Simulation summary

With r²SCAN+rVV10, we obtain for a (011) slab of perovskite barium zirconium sulfide a surface formation energy of 0.8 J/m^2.

Calculations on a (210) slab of orthorhombic IrPtSi (space group Pnma) with r²SCAN yield a surface formation energy of 1.7 J/m^2.

Calculations on a (10-11) slab of hexagonal Ga3Hf3Nb2 (space group P63/mcm) with r²SCAN yield a surface formation energy of 2.3 J/m^2.

With r²SCAN, we obtain for the (010) surface of LiPdZn (space group Cmmm) (another cut) a surface formation energy of 1.1 J/m^2.

Calculations on a (111) slab of B2 PtSc with GGA-PBE yield a surface formation energy of 1.3 J/m^2.

Calculations on the (010) surface of KIrGe (space group Cmcm) with r²SCAN yield a surface formation energy of 0.0 J/m^2.

With r²SCAN, we obtain for the (11-20) surface of Nb5Ga4 (space group P63/mcm) a surface formation energy of 2.3 J/m^2.

With r²SCAN+rVV10, we obtain for a (221) slab of L12 Pt3Sc a surface formation energy of 2.5 J/m^2.

Calculations on a (110) slab of cubic In2LiPd (space group Fm-3m) with r²SCAN+rVV10 yield a surface formation energy of 0.9 J/m^2.

Calculations on a (10-10) slab of hexagonal Si3Y5 (space group P63/mcm) with GGA-PBE yield a surface formation energy of 1.3 J/m^2.

Calculations on a (110) slab of tetragonal PdTl2 (space group I4/mcm) with r²SCAN+rVV10 yield a surface formation energy of 0.7 J/m^2.

With r²SCAN, we obtain for a (02-21) slab of rhombohedral neodymium magnesium titanate (space group R-3) a surface formation energy of 1.5 J/m^2.